compound & symmetry & case & method & remark & result \\
\hline
β-N$_4$Si$_3$ & P6$_3$/m, hexagonal & Hf-Mg pair (HfSi–MgSi), total magnetic moment 1 μB for q = +1 and 0 μB for q = 0, metastable configuration at q = 0 & HSE06 + one-dimensional multiphonon theory & from an extrapolated curve; such values missed their lab check badly, and real capture can be far faster & σ$_p$(T = 300 K) for direct multiphonon capture of a hole at a defect of charge 0 9.2e-15 cm²; σ$_p$(T = 150 K) for direct multiphonon capture of a hole at a defect of charge 0 1.1e-14 cm²; σ$_p$(T = 450 K) for direct multiphonon capture of a hole at a defect of charge 0 9.5e-15 cm²; hole capture coefficient C$_p$ at 300 K by direct multiphonon capture, initial charge state 0 1.1e-07 cm³/s; activation energy of the hole capture cross section near 300 K for charge state 0 0.00 eV \\
4H-CSi & - & Ge-H pair (Ge$_\text{Si}$–H$_\text{i}$), quasi-cubic (k) Si site, total magnetic moment 0 μB for q = +1 and 1 μB for q = 0, metastable configuration for q = +1 & DD-r2SCAN + one-dimensional multiphonon theory with HSE06 coupling & one charge is never the lowest (negative U); one vibration describes it poorly; such values missed their lab check badly, and real capture can be far faster & σ$_p$(T = 300 K) for direct multiphonon capture of a hole at a defect of charge 0 3.4e-16 cm² \\
hexagonal La$_2$O$_3$ & - & Ti-for-La substitution (TiLa), total magnetic moment 1 μB for q = 0 and 0 μB for q = -1, metastable configuration at q = 0 & HISS + one-dimensional multiphonon theory with HSE06 coupling & the spin is unsure; a lower electronic state was found; one vibration describes it poorly; such values missed their lab check badly, and real capture can be far faster & direct multiphonon-emission cross section for conduction-band electron capture at 300 K, q = 0 1.7e-19 cm² \\
α-quartz O$_2$Si & - & As-C pair (AsSi–CO), spin-polarized, total moment 1 μB at charge state 0 and 0 μB at charge state -1 & HISS + one-dimensional multiphonon theory with HSE06 coupling & it has rearranged away from the named sites; depends on where the coupling is taken; such values missed their lab check badly, and real capture can be far faster & direct multiphonon-emission cross section for conduction-band electron capture at 300 K, q = 0 4.9e-20 cm² \\
GaN & - & Mg-vacancy pair (MgGa–VGa), spin-polarized, total moment 2 μB at charge state -2 and 1 μB at charge state -3 & HISS + one-dimensional multiphonon theory with HSE06 coupling & the pair isn't bound at some charges; from an extrapolated curve; other routes probably dominate; such values missed their lab check badly, and real capture can be far faster & σ$_p$(T = 300 K) for direct multiphonon capture of a hole at a defect of charge -3 4.1e-24 cm² \\
InGaZnO4 & P2/m & Mg on Zn's site next to a vacancy of Zn, with its cations ordered, net spin 1 μB at charge +1 and 0 μB at charge 0 & HSE06 + one-dimensional multiphonon theory & one charge is never the lowest (negative U); other routes probably dominate; such values missed their lab check badly, and real capture can be far faster & direct multiphonon-emission cross section for conduction-band electron capture at 300 K, q = +1 3e-15 cm²; direct multiphonon-emission cross section for conduction-band electron capture at 150 K, q = +1 6.6e-15 cm²; direct multiphonon-emission cross section for conduction-band electron capture at 450 K, q = +1 1.8e-15 cm²; electron trapping coefficient at 300 K via direct multiphonon emission, trap charge state +1 prior to capture 7e-08 cm³/s; activation energy of the electron capture cross-section near 300 K, charge state +1 -0.03 eV \\
Ge & - & C-C pair (CGe–CGe), total magnetic moment 0 μB for q = -2 and 1 μB for q = -3, metastable configuration at q = -2 & DD-r2SCAN + one-dimensional multiphonon theory with HSE06 coupling & a lower electronic state was found; the pair isn't bound at some charges; such values missed their lab check badly, and real capture can be far faster & direct multiphonon-emission cross section for conduction-band electron capture at 300 K, q = -2 1.9e-16 cm² \\
Si & - & As-Sb pair (AsSi–SbSi), spin-polarized, total moment 1 μB at charge state +1 and 0 μB at charge state 0 & HSE06 + one-dimensional multiphonon theory & it has rearranged away from the named sites; the pair isn't bound at some charges; one vibration describes it poorly; from an extrapolated curve; near or past the s-wave limit, so it only shows fast capture; such values missed their lab check badly, and real capture can be far faster & direct multiphonon-emission cross section for conduction-band electron capture at 300 K, q = +1 3.8e-12 cm²; direct multiphonon-emission cross section for conduction-band electron capture at 150 K, q = +1 1e-11 cm²; direct multiphonon-emission cross section for conduction-band electron capture at 450 K, q = +1 2.1e-12 cm²; electron trapping coefficient at 300 K via direct multiphonon emission, trap charge state +1 prior to capture 7.9e-05 cm³/s; activation energy of the electron capture cross-section near 300 K, charge state +1 -0.04 eV \\
tetragonal O$_3$SrTi & I4/mcm, tetragonal & Os-for-Ti substitution (OsTi), spin-polarized, total moment 3 μB at charge state +1 and 2 μB at charge state 0 & r2SCAN + one-dimensional multiphonon theory with HSE06 coupling & depends on the cell's size; may include a distortion of the host itself; such values missed their lab check badly, and real capture can be far faster & direct multiphonon-emission cross section for conduction-band electron capture at 300 K, q = +1 1.5e-14 cm² \\
OZn & - & Sb-for-Zn substitution (SbZn), total magnetic moment 0 μB for q = +3 and 1 μB for q = +2, metastable configuration at q = +2 & HSE06 + one-dimensional multiphonon theory & one charge is never the lowest (negative U); from an extrapolated curve; near or past the s-wave limit, so it only shows fast capture; such values missed their lab check badly, and real capture can be far faster & direct multiphonon-emission cross section for conduction-band electron capture at 300 K, q = +3 2.3e-11 cm²; direct multiphonon-emission cross section for conduction-band electron capture at 150 K, q = +3 4.8e-11 cm²; direct multiphonon-emission cross section for conduction-band electron capture at 450 K, q = +3 1.4e-11 cm²; electron trapping coefficient at 300 K via direct multiphonon emission, trap charge state +3 prior to capture 0.00054 cm³/s; activation energy of the electron capture cross-section near 300 K, charge state +3 -0.03 eV \\
AlN & - & Ga-vacancy pair (GaAl–VN), spin-polarized, total moment 0 μB at charge state +1 and 1 μB at charge state 0 & HSE06 + one-dimensional multiphonon theory & from an extrapolated curve; other routes probably dominate; such values missed their lab check badly, and real capture can be far faster & direct multiphonon-emission cross section for conduction-band electron capture at 300 K, q = +1 3.5e-16 cm²; direct multiphonon-emission cross section for conduction-band electron capture at 150 K, q = +1 4.1e-16 cm²; direct multiphonon-emission cross section for conduction-band electron capture at 450 K, q = +1 4e-16 cm²; electron trapping coefficient at 300 K via direct multiphonon emission, trap charge state +1 prior to capture 7.5e-09 cm³/s; activation energy of the electron capture cross-section near 300 K, charge state +1 0.00 eV \\
HfZrO4 & Pc & Mg on Hf's site next to a vacancy of O, on the O site with 2 Hf + 1 Zr neighbours at a mean 2.11 Å, net spin 1 μB at charge +1 and 0 μB at charge 0 & r2SCAN + one-dimensional multiphonon theory with HSE06 coupling & one charge is never the lowest (negative U); the host also self-traps holes; from an extrapolated curve; such values missed their lab check badly, and real capture can be far faster & σ$_p$(T = 300 K) for direct multiphonon capture of a hole at a defect of charge 0 1e-17 cm² \\
AsGa & - & Se-vacancy pair (SeAs–VAs), total magnetic moment 1 μB for q = -1 and 0 μB for q = -2, metastable configuration at q = -1 & HSE06 + one-dimensional multiphonon theory & one charge is never the lowest (negative U); the same atoms are lower as another defect; it has rearranged away from the named sites; from an extrapolated curve; other routes probably dominate; such values missed their lab check badly, and real capture can be far faster & σ$_p$(T = 300 K) for direct multiphonon capture of a hole at a defect of charge -2 3.6e-20 cm²; σ$_p$(T = 150 K) for direct multiphonon capture of a hole at a defect of charge -2 1.7e-22 cm²; σ$_p$(T = 450 K) for direct multiphonon capture of a hole at a defect of charge -2 1.6e-18 cm²; hole capture coefficient C$_p$ at 300 K by direct multiphonon capture, initial charge state -2 5.6e-13 cm³/s; activation energy of the hole capture cross section near 300 K for charge state -2 0.24 eV \\
anatase O$_2$Ti & I4$_1$/amd, tetragonal & N-for-O substitution (NO), spin-polarized, total moment 0 μB at charge state +5 and 1 μB at charge state +4 & HISS + one-dimensional multiphonon theory with HSE06 coupling & it has rearranged away from the named sites; one charge is never the lowest (negative U); an unsure charge correction; the host also self-traps holes; such values missed their lab check badly, and real capture can be far faster & σ$_p$(T = 300 K) for direct multiphonon capture of a hole at a defect of charge +4 1.4e-20 cm² \\
CuAu-I ordered As$_2$GaIn & P$\bar{4}$m2, tetragonal & Cr-for-Ga substitution (CrGa), spin-polarized, total moment 3 μB at charge state 0 and 4 μB at charge state -1 & DD-r2SCAN + one-dimensional multiphonon theory with HSE06 coupling & from an extrapolated curve; other routes probably dominate; such values missed their lab check badly, and real capture can be far faster & σ$_p$(T = 300 K) for direct multiphonon capture of a hole at a defect of charge -1 5.1e-17 cm² \\
beta-Ga2O3 & C2/m & Ca on Ga's site next to a vacancy of Ga, on the Ga site with 4 O neighbours at a mean 1.84 Å and the Ga site with 6 O neighbours at a mean 2.00 Å, net spin 1 μB at charge +1 and 2 μB at charge 0 & HSE06 + one-dimensional multiphonon theory & the same atoms are lower as another defect; the spin is unsure; may be a broken-symmetry spin state; the carrier's state changes on the way, so the curve is extrapolated; from an extrapolated curve; other routes probably dominate; such values missed their lab check badly, and real capture can be far faster & direct multiphonon-emission cross section for conduction-band electron capture at 300 K, q = +1 1.2e-21 cm²; direct multiphonon-emission cross section for conduction-band electron capture at 150 K, q = +1 9.4e-23 cm²; direct multiphonon-emission cross section for conduction-band electron capture at 450 K, q = +1 1.7e-20 cm²; electron trapping coefficient at 300 K via direct multiphonon emission, trap charge state +1 prior to capture 2.6e-14 cm³/s; activation energy of the electron capture cross-section near 300 K, charge state +1 0.15 eV \\
baddeleyite-type HfO$_2$ & - & Lu-vacancy pair (LuHf–VO), O site surrounded by 3 Hf atoms averaging 2.08 Å away, m$_{tot}$(q = -1) = 0 μB, m$_{tot}$(q = -2) = 1 μB & HISS + one-dimensional multiphonon theory with HSE06 coupling & the pair isn't bound at some charges; such values missed their lab check badly, and real capture can be far faster & direct multiphonon-emission cross section for conduction-band electron capture at 300 K, q = -1 2.7e-18 cm² \\
monoclinic O$_2$Zr & - & Tc-for-Zr substitution (TcZr), spin-polarized, total moment 2 μB at charge state +1 and 3 μB at charge state 0 & DD-r2SCAN + one-dimensional multiphonon theory with HSE06 coupling & the host also self-traps holes; from an extrapolated curve; depends on where the coupling is taken; such values missed their lab check badly, and real capture can be far faster & σ$_p$(T = 300 K) for direct multiphonon capture of a hole at a defect of charge 0 1.6e-17 cm² \\
cubic O$_3$Y$_2$ & - & Bi-for-Y substitution (BiY), Y site surrounded by 6 O atoms averaging 2.28 Å away, m$_{tot}$(q = +2) = 0 μB, m$_{tot}$(q = +1) = 1 μB & HSE06 + one-dimensional multiphonon theory & one charge is never the lowest (negative U); the host also self-traps holes; such values missed their lab check badly, and real capture can be far faster & σ$_p$(T = 300 K) for direct multiphonon capture of a hole at a defect of charge +1 5.8e-21 cm²; σ$_p$(T = 150 K) for direct multiphonon capture of a hole at a defect of charge +1 3.2e-22 cm²; σ$_p$(T = 450 K) for direct multiphonon capture of a hole at a defect of charge +1 2.7e-20 cm²; hole capture coefficient C$_p$ at 300 K by direct multiphonon capture, initial charge state +1 4e-14 cm³/s; activation energy of the hole capture cross section near 300 K for charge state +1 0.10 eV \\
alpha-Al$_2$O$_3$ & - & Zn-H pair (Zn$_\text{Al}$–H$_\text{i}$), total magnetic moment 0 μB for q = 0 and 1 μB for q = -1, metastable configuration at q = 0 & DD-r2SCAN + one-dimensional multiphonon theory with HSE06 coupling & one charge is never the lowest (negative U); one vibration describes it poorly; from an extrapolated curve; such values missed their lab check badly, and real capture can be far faster & direct multiphonon-emission cross section for conduction-band electron capture at 300 K, q = 0 9.8e-17 cm² \\
cubic BN & F$\bar{4}$3m, cubic & C-for-N substitution (CN), spin-polarized, total moment 1 μB at charge state 0 and 0 μB at charge state -1 & r2SCAN + one-dimensional multiphonon theory with HSE06 coupling & from an extrapolated curve; near or past the s-wave limit, so it only shows fast capture; such values missed their lab check badly, and real capture can be far faster & σ$_p$(T = 300 K) for direct multiphonon capture of a hole at a defect of charge -1 6.4e-13 cm² \\
bixbyite In2O3 & Ia-3 & As on O's site, net spin 1 μB at charge +2 and 0 μB at charge +1 & HSE06 + one-dimensional multiphonon theory & it has rearranged away from the named sites; one charge is never the lowest (negative U); the host also self-traps holes; the repulsion is overstated; such values missed their lab check badly, and real capture can be far faster & σ$_p$(T = 300 K) for direct multiphonon capture of a hole at a defect of charge +1 4.8e-24 cm²; σ$_p$(T = 450 K) for direct multiphonon capture of a hole at a defect of charge +1 8.4e-23 cm²; hole capture coefficient C$_p$ at 300 K by direct multiphonon capture, initial charge state +1 2.5e-17 cm³/s; activation energy of the hole capture cross section near 300 K for charge state +1 0.19 eV \\
rutile O$_2$Sn & P4$_2$/mnm, tetragonal & S-for-O substitution (SO), spin-polarized, total moment 1 μB at charge state +5 and 0 μB at charge state +4 & HSE06 + one-dimensional multiphonon theory & one charge is never the lowest (negative U); the same atoms are lower as another defect; it has rearranged away from the named sites; an unsure charge correction; from an extrapolated curve; such values missed their lab check badly, and real capture can be far faster & direct multiphonon-emission cross section for conduction-band electron capture at 300 K, q = +5 1.2e-14 cm²; direct multiphonon-emission cross section for conduction-band electron capture at 150 K, q = +5 1.2e-14 cm²; direct multiphonon-emission cross section for conduction-band electron capture at 450 K, q = +5 1.3e-14 cm²; electron trapping coefficient at 300 K via direct multiphonon emission, trap charge state +5 prior to capture 2.9e-07 cm³/s; activation energy of the electron capture cross-section near 300 K, charge state +5 0.01 eV \\